First-principles data

According to HSE06-D3(BJ)//r2SCAN+rVV10, the etch step (*Si)2(*SiH)CH + H(g) → (*Si)2CH2 + *SiH• (H• breaking the C-Si dimer bond, from the C side; C in place of the reacting Si atom) on (2×1)-reconstructed Si(100) surface with each dimer atom capped by a single H (periodic slab with a lateral area of 1.18 nm²) (remark: not checked against measurements) has a ΔE_rxn from isolated reactants to product of -2.07 eV.

According to transition-state theory on optB88-vdW//r2SCAN+rVV10 (no better than guessing on published processes), the initial uptake of tetrakis(dimethylamido)hafnium after the inhibitor benzotriazole (100 Pa; a layer with a one-molecule gap in each cell wherever it stays) on uncovered W(110) vs. NH2/NH-terminated amorphous Si3N4 (4.3 and 4.3 per nm² respectively) (precursor pressure of 10 Pa) (remark: r2SCAN+rVV10 missed its lab check on sticking probabilities; first steps on ideal surfaces, not a film's selectivity; one patch of a glass that a learned potential made; the limits are for a further step that takes 1 s or no time; the slab has a lower form; this approach missed its lab check on selectivity; uptake on Si3N4 may be too low; uptake on W(110) may be too high) has a lower limit of log10 of the uptake-rate ratio W(110)/Si3N4 at 150 °C of 0.0 and an upper limit of the common logarithm of the uptake rate on W(110) divided by that on Si3N4, 150 °C of 15.5.

At the r2SCAN meta-GGA level, P21/c-phase HfO2 with 6.25% of the cation sites taken by Ta and 3.12% of the anion sites taken by N (no applied stress, one SQS realization with cell contents Hf30Ta2O62N2) (remark: not checked against measurements) shows a mean high-frequency relative permittivity of 4.71.

At the LAK on r2SCAN geometries level, an O atom (neighbours Zn at 1.92 Å (which has 4 O), Zn at 1.98 Å (4 O), In at 2.06 Å (5 O); 2.48 Å from the defect) at interstitial H (charge 0; as H on metal; nearest metals Zn at 1.7 Å, Zn at 1.7 Å, Zn at 2.4 Å, Zn at 2.5 Å and Zn at 2.9 Å) in indium zinc oxide (amorphous, 1 In per 5 Zn) (remark: a learned potential made the glass; the structure isn't a minimum in HSE06; this form is never the stable one in HSE06) shows a site-projected s spin magnetisation (PAW sphere) of 0.004 electrons and a p spin population ρp inside the atom's PAW sphere of 0.114 electrons.

At the r2SCAN+rVV10 with PBEsol's Born charges and ε∞ level, La-doped rutile TiO2 with 2 La replacing Ti and 2 interstitial H per 8 formula units (lowest arrangement found, stress-free, space group P-1, the ideal rutile cell's axes a ≤ b, single domain at 0 K and fixed strain) (remark: this method missed its lab check; the rutile cell is probably only metastable; the rutile cell is partly reconstructed; functionals disagree over twofold along one direction; functionals disagree on whether it's polar; undoped rutile TiO2 comes out much too soft) shows a lowest eigenvalue of ε(0) of 18.2, a middle eigenvalue of the static dielectric tensor of 66.0 and a static dielectric constant κ along the highest-permittivity principal axis of 129.

According to rev-vdW-DF2, Fe_3/m-HfO2(-111) (clean surface) (most favorable adsorption geometry found, cluster unreacted with the surface) (remark: the same calculation in r2SCAN+rVV10 missed its lab check) has an energy per atom relative to the bulk metal of 2.09 eV and an average binding energy per atom of the supported cluster, free-atom reference (positive = bound) of 2.95 eV.

According to r2SCAN meta-GGA, wz-GaN with a cation-site Sc concentration of 41.7% ((0001) film, εxx = εyy = -3%, single SQS cell (Ga28Sc20N48)) (remark: not checked against measurements) has a lattice parameter a of 3.237 Å and a lattice parameter c of 5.374 Å.

According to RPBE//rev-vdW-DF2, CH3NCHO* on Cu(111) (remark: the same calculation in rev-vdW-DF2 missed its lab check) has a formation energy referenced to gas-phase CH4, NH3, H2O and H2 of 3.45 eV.

At the r2SCAN + T-matrix and Boltzmann transport level, zinc vacancies in zinc oxide ZnO (defect charge -2, conc. 1E20 cm-3, w/o free-carrier scattering, directional avg.) (remark: this method missed its lab check on dopants that give free carriers; the defect's scattering is probably a little low; a lower structure may have been missed; this charge state may not be the stable one; rough, as an atom is too loosely held to be harmonic) shows a κL at 200 K of 30.2 W m⁻¹ K⁻¹, a κL at 400 K of 18.1 W m⁻¹ K⁻¹ and a κL at 600 K of 12.9 W m⁻¹ K⁻¹.

At the r2SCAN+rVV10 level, Rh(111) with adsorbed Cr(CO)6 and no other surface species or termination layer (associative (non-dissociative) adsorption at 1.01 nm⁻²) (remark: this method missed its lab check; at best metastable, as a reacted form is lower in r2SCAN+rVV10) shows an adsorption energy, negative when adsorption is favourable of -0.59 eV.

According to optB88-vdW//rev-vdW-DF2, the reaction BBr* + H* → HBr* + B* on Mo(321) (remark: not checked against measurements) has a reaction energy E_rxn, non-interacting separate adsorbates of 1.74 eV.

According to DD-RSH-CAM + a hydrogenic model with r2SCAN's band mass, interstitial Mg in zinc-blende CdS (F-43m) (remark: a lower state may be missing; this method missed its lab check) has a (+2/+1) level relative to the valence band maximum of 2.57 eV, a (+2/+1) level's depth below the conduction band minimum of 0.11 eV, a (+1/0) level relative to the valence band maximum of 2.65 eV and a (+1/0) level's depth below the conduction band minimum of 0.03 eV.